Simulation summary

## SrSiS$_{3}$ (P2$_{1}$/c, monoclinic)
r²SCAN+rVV10 results
mean atomic volume: 26.9 A^3/atom

## Li3Al2H8(BH4) (P21/c)
r²SCAN results
E$_{form}$: -0.23 eV per atom